Simulation summary

- Si(nPr)Cl3 adsorbed on bare RuO2(110), associative (non-dissociative) adsorption at 0.85 nm⁻²: r2SCAN+rVV10 (remark: this method missed its lab check; the slab's magnetism is unchecked; the slab's magnetism is probably much exaggerated; at best metastable, as a reacted form is lower in r2SCAN+rVV10) adsorbate binding energy E$_{b}$ (more negative = stronger binding) -1.56 eV
- SF$_{6}$ adsorbed on the bare (110) facet of Mo, associative (non-dissociative) adsorption at 0.89 nm⁻²: r2SCAN+rVV10 (remark: this method missed its lab check; at best metastable, as a reacted form is lower in r2SCAN+rVV10) adsorbate binding energy E$_{b}$ (more negative = stronger binding) -0.28 eV
- Ta(NMe2)5 adsorbed on amorphous SiO2 with 4.1 Si-CH3 per nm², coverage 0.69 per nm², intact: RPBE-D3//r2SCAN+rVV10 (remark: not checked against measurements; one small patch, and a learned potential made the glass) adsorbate binding energy E$_{b}$ (more negative = stronger binding) -0.73 eV
- ZnCl$_{2}$ adsorbed on the bare (111) facet of Cu, associative (non-dissociative) adsorption at 1.14 nm⁻²: r2SCAN+rVV10 (remark: this method missed its lab check; at best metastable, as a reacted form is lower in r2SCAN+rVV10) adsorbate binding energy E$_{b}$ (more negative = stronger binding) -1.66 eV
- CO$_{2}$ adsorbed on Ru(0001) already carrying 11.8 O adatoms per square nanometre, in-plane cell area 1.02 nm²: rev-vdW-DF2 (remark: this method missed its lab check on clean surfaces) adsorption energy ΔE$_{ads}$ (exothermic negative) -0.21 eV
- CF$_{3}$ adsorbed on the bare (111) facet of Ir, associative (non-dissociative) adsorption at 0.98 nm⁻²: r2SCAN+rVV10 (remark: this method missed its lab check) adsorbate binding energy E$_{b}$ (more negative = stronger binding) -2.45 eV
- HCl on F- and NH-terminated β-Si$_{3}$N$_{4}$(0001) (6.0 and 6.0 per nm², respectively), associative (non-dissociative) adsorption at 0.67 nm⁻²: RPA+rSE@PBEsol//r2SCAN+rVV10 (remark: not checked against measurements) adsorbate binding energy E$_{b}$ (more negative = stronger binding) -0.24 eV
- AlMe2Cl adsorbed on hydroxylated tetragonal SrTiO3(001), SrO-ended, with 3.3 OH that bridge two Sr and 3.3 lattice OH per nm², associative (non-dissociative) adsorption at 0.83 nm⁻²: HSE06-D3//r2SCAN+rVV10 (remark: not checked against measurements; partly dissociated, with a bond stretched by over 18%; the real surface's reconstruction is left out; counts from the monomer, though the vapour can be largely dimers; the surface is metastable, as it has a lower form) adsorbate binding energy E$_{b}$ (more negative = stronger binding) -3.33 eV
- NH$_{3}$ on hydroxylated hexagonal La$_{2}$O$_{3}$(0001) at 10.0 OH nm⁻², associative (non-dissociative) adsorption at 0.83 nm⁻²: RPBE-D3//r2SCAN+rVV10 (remark: not checked against measurements; one of several forms of this termination; the surface is metastable, as it has a lower form; a bond of the surface opens) adsorbate binding energy E$_{b}$ (more negative = stronger binding) -0.59 eV
- WCl$_{6}$ adsorbate on a fluorinated m-HfO$_{2}$(-111) slab, 18.3 F atoms/nm², associative (non-dissociative) adsorption at 0.76 nm⁻²: RPBE-D3//r2SCAN+rVV10 (remark: not checked against measurements; the surface is metastable, as it has a lower form) adsorbate binding energy E$_{b}$ (more negative = stronger binding) -0.44 eV
- RuCp2 adsorbed on bare In0.5Ga0.5As(110), coverage 0.69 per nm², intact: rev-vdW-DF2//r2SCAN+rVV10 (remark: the same calculation in r2SCAN+rVV10 missed its lab check; the alloy is an ordered stand-in) adsorbate binding energy E$_{b}$ (more negative = stronger binding) -0.61 eV
- aniline adsorbed on diamond(100)-(2×1), with one H on each dimer atom, coverage 0.99 per nm², intact: rev-vdW-DF2//r2SCAN+rVV10 (remark: not checked against measurements) adsorbate binding energy E$_{b}$ (more negative = stronger binding) -0.43 eV
- Co(EtCp)2 adsorbed on Al/Co-terminated CoAl(110): rev-vdW-DF2 (remark: this method missed its lab check) adsorption energy ΔE$_{ads}$ (exothermic negative) -1.73 eV, formation energy w.r.t. Co(s) + CH$_{4}$(g) + H$_{2}$(g) 12.81 eV
- SiH3(NMe2) adsorbed on Si(111), with one H on each top Si atom, associative (non-dissociative) adsorption at 0.87 nm⁻²: rev-vdW-DF2//r2SCAN+rVV10 (remark: not checked against measurements) adsorbate binding energy E$_{b}$ (more negative = stronger binding) -0.32 eV
- ZrCl4 adsorbed on hydroxylated β-Ga2O3(010), with 5.8 terminal OH and 5.8 bridging OH per nm², coverage 0.73 per nm², intact: ωB97M-V//r2SCAN+rVV10 (remark: not checked against measurements; partly dissociated, with a bond stretched by over 18%; at best metastable, as a reacted form is lower in r2SCAN+rVV10) adsorbate binding energy E$_{b}$ (more negative = stronger binding) -2.63 eV
- CH$_{3}$/a-Al$_{2}$O$_{3}$ with 7.2 surface OH groups per nm², associative (non-dissociative) adsorption at 0.90 nm⁻²: ωB97M-V//r2SCAN+rVV10 (remark: not checked against measurements; one small patch, and a learned potential made the glass; the surface is metastable, as it has a lower form) adsorbate binding energy E$_{b}$ (more negative = stronger binding) -0.34 eV
- Al(N(CH$_{3}$)$_{2}$)2I* on Al-terminated Al$_{3}$Ta(110): optB88-vdW//rev-vdW-DF2 (remark: the same calculation in rev-vdW-DF2 missed its lab check) adsorption energy ΔE$_{ads}$ (exothermic negative) -3.23 eV, formation energy with Al(s), CH$_{4}$(g), NH$_{3}$(g), HI(g) and H$_{2}$(g) as reference species -1.24 eV
- HI adsorbed on the I-precovered (4.3 nm⁻²), Al/Ni-terminated NiAl(110) surface, in-plane cell area 0.94 nm²: optB88-vdW//rev-vdW-DF2 (remark: the same calculation in rev-vdW-DF2 missed its lab check on clean surfaces) adsorption energy ΔE$_{ads}$ (exothermic negative) -0.29 eV
- AlBrCl2 adsorbed on Al-terminated Al3Ti(110): RPBE//rev-vdW-DF2 (remark: the same calculation in rev-vdW-DF2 missed its lab check) adsorption energy ΔE$_{ads}$ (exothermic negative) -1.23 eV, formation energy ΔE$_{f}$ with respect to solid aluminum and gaseous HBr, HCl and H$_{2}$ -4.13 eV
- MoO$_{2}$Br* on Si-terminated Mo$_{3}$Si(110): RPBE//rev-vdW-DF2 (remark: the same calculation in rev-vdW-DF2 missed its lab check) adsorption energy ΔE$_{ads}$ (exothermic negative) -2.86 eV, formation energy ΔE$_{f}$ with respect to solid molybdenum and gaseous HBr, H$_{2}$O and H$_{2}$ -1.63 eV
- CH$_{4}$ on the (111) face of fluorinated bixbyite In$_{2}$O$_{3}$ with 3.4 bridging F/nm², associative (non-dissociative) adsorption at 0.56 nm⁻²: RPBE-D3//r2SCAN+rVV10 (remark: not checked against measurements) adsorbate binding energy E$_{b}$ (more negative = stronger binding) -0.26 eV
- CO adsorbed on the silicon-terminated (112) face of tetragonal MoSi$_{2}$ already covered with 7.3 oxygen atoms per square nanometer, in-plane cell area 1.24 nm²: r2SCAN+rVV10//rev-vdW-DF2 (remark: the same calculation in rev-vdW-DF2 missed its lab check on clean surfaces; the surface itself rearranges; the layer rearranges into a lower form than its reference; the layer has a lower arrangement that the search missed; may include a further rebuilding of the surface) adsorption energy ΔE$_{ads}$ (exothermic negative) -1.34 eV, E$_{ads}$ − E$_{ads}$(clean surface), positive if weaker -0.63 eV
- CHCCHCO* on Si-terminated CoSi$_{2}$(111): RPBE//rev-vdW-DF2 (remark: the same calculation in rev-vdW-DF2 missed its lab check) adsorption energy ΔE$_{ads}$ (exothermic negative) -1.87 eV, E$_{form}$ (ref. CH$_{4}$(g), H$_{2}$O(g), H$_{2}$(g)) 6.94 eV
- SiFI3 adsorbed on Si/Ti-terminated Ti5Si3(0001): optB88-vdW//rev-vdW-DF2 (remark: the same calculation in rev-vdW-DF2 missed its lab check; some starts fell apart, so it may be short-lived) adsorption energy ΔE$_{ads}$ (exothermic negative) -2.00 eV, reaction energy of formation from gaseous HF, SiH$_{4}$, HI and H$_{2}$ -5.28 eV
- SiH2Cl2 adsorbed on amorphous Si2N2O with 1.7 NH2, 3.4 OH and 3.4 NH per nm², coverage 0.85 per nm², intact: ωB97M-V//r2SCAN+rVV10 (remark: not checked against measurements; one small patch, and a learned potential made the glass; the surface is metastable, as it has a lower form) adsorbate binding energy E$_{b}$ (more negative = stronger binding) -0.56 eV
- WOBr3 adsorbed on W(110): r2SCAN+rVV10//rev-vdW-DF2 (remark: the same calculation in rev-vdW-DF2 missed its lab check; a bond is so stretched that an adsorbate may be little more than its pieces; some starts fell apart, so it may be short-lived) adsorption energy ΔE$_{ads}$ (exothermic negative) -5.78 eV, formation energy ΔE$_{f}$ with respect to solid tungsten and gaseous HBr, H$_{2}$O and H$_{2}$ -6.19 eV
- trisilylamine adsorbed on bare anatase TiO2(101), coverage 0.86 per nm², intact: HSE06-D3//r2SCAN+rVV10 (remark: not checked against measurements; at best metastable, as a reacted form is lower in r2SCAN+rVV10) adsorbate binding energy E$_{b}$ (more negative = stronger binding) -1.17 eV
- SiF$_{3}$N(CH$_{3}$)$_{2}$ adsorbate on a Si/Ti-terminated (131) slab of C54-type TiSi$_{2}$ (bulk axes a < b < c): optB88-vdW//rev-vdW-DF2 (remark: the same calculation in rev-vdW-DF2 missed its lab check) adsorption energy ΔE$_{ads}$ (exothermic negative) -1.19 eV, formation energy relative to CH$_{4}$(g), NH$_{3}$(g), SiH$_{4}$(g), HF(g) and H$_{2}$(g) -3.98 eV
- Mo(CO)6 adsorbed on 4H-SiC(0001) with monolayer OH termination of the top Si atoms, intact molecule, surface coverage 1.02 nm^-2: r2SCAN+rVV10 (remark: not checked against measurements; an idealized termination) adsorbate binding energy E$_{b}$ (more negative = stronger binding) -0.42 eV
- CoCp2 adsorbed on Co(0001): optB88-vdW//rev-vdW-DF2 (remark: the same calculation in rev-vdW-DF2 missed its lab check) adsorption energy ΔE$_{ads}$ (exothermic negative) -1.44 eV, formation energy w.r.t. Co(s) + CH$_{4}$(g) + H$_{2}$(g) 10.92 eV
- BuNH2 adsorbed on hydroxylated monoclinic ZrO2(-111), with 4.5 bridging OH per nm², associative (non-dissociative) adsorption at 0.75 nm⁻²: HSE06-D3//r2SCAN+rVV10 (remark: not checked against measurements; a bond of the surface opens) adsorbate binding energy E$_{b}$ (more negative = stronger binding) -1.72 eV
- aniline adsorbed on Si0.5Ge0.5(100)-(2×1), with one H on each dimer atom, associative (non-dissociative) adsorption at 0.82 nm⁻²: ωB97M-V//r2SCAN+rVV10 (remark: not checked against measurements; one random arrangement of the alloy) adsorbate binding energy E$_{b}$ (more negative = stronger binding) -0.49 eV